DFT results

| Crystal | Case | Functional | Remark | Ir 4f7/2 binding energy (referenced to the Fermi level, calibrated to one measured line) [eV] | Iridium 4f7/2 core-electron binding energy shift (ΔCEBE) from the same level in the substrate [eV] |
|---|---|---|---|---|---|
| pristine Ir(111) | surface Ir atom (bonded to 9 Ir, and to O of the adsorbate; 0.1 Å above the adsorbate-free surface's top heavy atom; one of 4 alike) beside the adsorbed product of the step O2 → O* + O* (O2 dissociates at its O-O bond), coverage 0.98 × 10¹⁴ cm⁻² | PBEsol ΔSCF on r2SCAN+rVV10 geometries | the product may have lower forms | 60.57 | -0.24 |